formula  system  method  remark  result
a-Al$_{2}$O$_{3}$  reaction Al-O + H2S → Al-SH + H-O of one molecule with one Al-O bond, at one 1.88 Å bond picked for a low transition state and for a low product, with the attacked Al bonded to 5 O, and the leaving O to 3 Al at angles of 94° and 131° to the bond, before the molecule comes  r²SCAN+rVV10  a learned potential made the glass  net Bader charge of the aluminum atom under attack 2.51 e; QTAIM charge of the leaving O atom -1.67 e
breakup of the free negative ion IrOCl4⁻ into IrCl4 and O⁻ fragments  -  ωB97M-V//ωB97X-D3(BJ)  not checked against measurements  E$_{diss}$ at 0 K 6.19 eV
bare Cu(111) slab  HfCl4 adsorbed on a full inhibitor layer of ethanethiol (bound by EtSH → C2H5S* + ½ H2; 6.1 per nm²), less one molecule per cell,, 1.48 nm² cell  r²SCAN+rVV10  not checked against measurements; the inhibitors move aside, over an unknown barrier  ΔE$_{ads}$ for the molecularly adsorbed state (negative = stable) -1.20 eV
bare rutile-phase TiO$_{2}$(110) slab  ligand transfer O* + Hacac → O-H* + acac*, which hands acac to a top Ti atom (originally bonded to 5 O), 1.15 nm² cell  rev-vdW-DF2//r²SCAN+rVV10  not checked against measurements; sensitive to the slab's thickness  adsorption energy before reaction (negative if bound) -1.38 eV; reaction energy referenced to the separated reactants -1.87 eV
amorphous In-Ga-Zn oxide (In:Ga:Zn = 5:1:3)  O atom (bonded to 1 In, 1 Ga and 2 Zn; 3.85 Å from the defect) at interstitial H (charge -1; as a hydroxyl; nearest metals Zn at 2.4 Å, In at 2.5 Å, In at 2.6 Å, In at 2.9 Å and In at 3.1 Å)  HSE06 on r²SCAN geometries  such values missed their lab check; a learned potential made the glass; it may ionize in a larger cell; metals trap two of the electrons, and in HSE06 such forms are almost never as stable as charge +1; includes a lasting rearrangement of the glass  electric quadrupole coupling constant C_Q of the O-17 nucleus -2.51 MHz
gaseous RuCp(allyl)(CO)  name: (allyl)(carbonyl)(cyclopentadienyl)ruthenium  ωB97M-V//ωB97X-D3(BJ)  the ion is at best metastable  Ru(4d) character of the attached electron's orbital in the anion's rearranged structure 59 %; C(2p) character of the attached electron's orbital in the anion's rearranged structure 32 %; RMS radius of the excess-electron orbital in the rearranged anion 1.8 Å
adsorbed AlCl2 on Ru(0001)  -  optB88-vdW//rev-vdW-DF2  the same calculation in rev-vdW-DF2 missed its lab check; some starts fell apart, so it may be short-lived  reaction energy of formation from solid aluminum, gaseous HCl and gaseous H$_{2}$ -4.15 eV
Ta on Mg(0001) in pseudomorphic registry  -  PBEsol  the same calculation in r2SCAN+rVV10 missed its lab check on wetting  wetting energy per atom for monolayer 1 (relative to unstrained bulk metal, negative if wetting is favorable) 2.11 eV; formation energy per atom of monolayer 2 relative to the unstrained bulk metal -0.21 eV; formation energy per atom of monolayer 3 relative to the unstrained bulk metal 0.33 eV; change in surface energy on adding the first monolayer, relative to the bulk metal 3.87 J/m^2; E$_{b}$ per atom at 1 ML vs. free atoms (positive = bound) 6.82 eV; energy per atom for the first ML to go subsurface, under the outermost substrate layer -0.89 eV
interstitial H near the interface of h-BN on monolayer MoS2  3.6 Å into the h-BN from interface 2, bonded to 1 N at charge +1, bonded to 2 B at charge -1  r²SCAN+rVV10  one site in one model; shallow levels aren't counted; includes a wider rearrangement of the stack  stable charge state across the band gap of monolayer MoS$_{2}$ 1 e
Ge-Ge bond-breaking step in germanium etching by aqueous F⁻ (cluster model GeH(OH)$_{2}$-GeH$_{3}$)  3 further explicit waters, etchant at 1 mol/L, associative path  ωB97M-V/SMD//B3LYP-D4  this method missed its lab check; ωB97M-V's barriers for Ge and SiGe are far above those from measured etch rates  Gibbs energy of activation at 25 °C taken as the largest increase from the reactants or any preceding minimum 114.5 kJ/mol; log10(k$_{Eyring}$/s⁻¹) per bond at 25 °C with 1 mol/L etchant -7.3; log_10 of the second-order transition-state theory rate constant per bond in M⁻¹ s⁻¹ (25 °C, dilute limit) -7.3
Al replacing a host Hf atom at the head-to-tail 90° domain wall lying in the (011) plane of orthorhombic Hf$_{0.5}$Zr$_{0.5}$O$_{2}$ (Pca2_1, No. 29)  a twin that exchanges b and c, by the operation (a,c,b), cations ordered in planes that alternate along a, charge -1, defect at (0, 0, 0) of the non-polar parent's cell, one defect per 75 Å² of wall, wall moving with oxygen staying in its cation tetrahedron  r²SCAN+rVV10  not checked against measurements  ΔE‡ for motion of the undefected domain wall, same area of wall 0.067 eV
TiN(111), with a full layer of O in the places of the next N, and H on one O in three  surface O atom (bonded to 3 Ti, and to B of the adsorbate; level with the adsorbate-free surface's top heavy atom) beside intact adsorbed BF3, coverage 1.08 per nm²  PBEsol ΔSCF on r²SCAN+rVV10 geometries  its lab check passed, but had no case like this; an idealized termination  O 1s core-electron binding energy (CEBE) from E$_{F}$ on a scale anchored to one measured line 531.52 eV